{"compound": "HoErWB6", "space_group": "Pbam", "system": "(231) surface", "method": "r²SCAN+rVV10", "surface energy [J/m²]": 2.63}
{"compound": "HInO5Se(001)", "space_group": "#14", "method": "HSE06, as a correction to r²SCAN+rVV10", "remark": "about 1.3 eV more on a face of like energy", "HSE06-calculated ionization energy (IE) [eV]": 9.51, "hybrid-functional (HSE06) electron affinity at the most stable facet [eV]": 4.87}
{"compound": "CsLaO6Th2", "space_group": "#11", "method": "HSE", "calculated energy gap [eV]": 4.45}
{"compound": "CaLi3N4PSr(100)", "space_group": "#4", "method": "r²SCAN", "surface energy [J/m²]": 1.10}